formula & space group & system & method & remark & surface energy σ [J/m^2] \\
\hline
BMg(11-20) slab & R-3m, rhombohedral & 7.8 Å film & vdW-DF3-opt1 & doubtful: it includes the strain energy of another functional's geometry & 1.68 \\